Calculated properties

1. SrI2-type calcium chloride: r2SCAN E<sub>form</sub> -2.73 eV per atom [observed: CaCl2 (Pnnm): formation enthalpy = -795.4 kJ/mol, or -2.748 eV/atom (298 K)]
2. H1 Re3 Se4 (P-1, triclinic): r2SCAN+rVV10 E<sub>form</sub> -0.35 eV per atom
3. Co1 Ni5 Si3 (Amm2, orthorhombic): r2SCAN maximum atomic magnetic moment μ<sub>max</sub> 1.10 μ_B, absolute value of the spin polarization at E<sub>F</sub> 8 %, energy gain of the FM state over the most stable alternative spin configuration 5 meV per magnetic atom
4. N5 Sc1 W2 (Cm, monoclinic): r2SCAN ρ<sub>calc</sub> 7.19 g/cc, energy relative to the most stable decomposition products -13 meV/atom, atomization energy per atom 6.40 eV per atom, electronic density of states at the Fermi level N(E<sub>F</sub>) 0.02 per eV per atom